Computed values

Au<sub>5</sub>In [C2/m]; WC; DOS near E<sub>F</sub> (about ±0.2 eV): 0.302 states/eV per atom
MgHfIr<sub>2</sub> [Fm-3m]; AM05+SOC; DOS near E<sub>F</sub> (about ±0.2 eV): 0.086 states/eV per atom
Zr2MgAl [Cmmm]; N12-SX; DOS near E<sub>F</sub> (about ±0.2 eV): 0.498 states/eV per atom
Be<sub>4</sub>ZrTi [Immm], -0.5% isotropic strain within the (001) plane; HSE06; DOS near E<sub>F</sub> (about ±0.2 eV): 0.366 states/eV per atom; elastic strain energy: 0.572 meV/atom; mean in-plane stress σ<sub>∥</sub> (positive = tensile): -1.530 GPa
Ca<sub>3</sub>AlN<sub>3</sub> [P4/mmm]; rSCAN; DOS near E<sub>F</sub> (about ±0.2 eV): 0.257 states/eV per atom
Sn<sub>2</sub>TaSe<sub>4</sub>Te<sub>2</sub> [C2/m], -1% isotropic strain within the (001) plane; LDA; DOS near E<sub>F</sub> (about ±0.2 eV): 0.422 states/eV per atom; elastic strain energy: 0.944 meV/atom; mean in-plane stress σ<sub>∥</sub> (positive = tensile): -0.643 GPa
Ti<sub>2</sub>PdSb<sub>3</sub> [P-4m2]; LDA; DOS near E<sub>F</sub> (about ±0.2 eV): 0.763 states/eV per atom
MoPt<sub>3</sub> [Pmmn]; r2SCAN+SOC; DOS near E<sub>F</sub> (about ±0.2 eV): 0.684 states/eV per atom
FeRhCoSi [F-43m], -1% uniaxial strain along [001]; SCAN+rVV10; DOS near E<sub>F</sub> (about ±0.2 eV): 0.653 states/eV per atom; mean carrier speed at the Fermi energy: 3.597 10⁵ m/s; DOS spin polarization near E<sub>F</sub>: -51.06 %; largest local magnetic moment (spin contribution): 3.204 μB
WPt [Pmma], using the VPt cell parameters; TM (remark: doubtful: the average over energy may be far from the value at the Fermi level itself, and can even change the other way); DOS near E<sub>F</sub> (about ±0.2 eV): 0.588 states/eV per atom
V<sub>2</sub>Fe [C2/c], using the Mn<sub>2</sub>Fe cell parameters; HSE06; DOS near E<sub>F</sub> (about ±0.2 eV): 0.505 states/eV per atom
Ir<sub>4</sub>NiSi<sub>2</sub> [R-3m], +1.5% isotropic strain within the (0001) plane; rev-vdW-DF2; DOS near E<sub>F</sub> (about ±0.2 eV): 0.611 states/eV per atom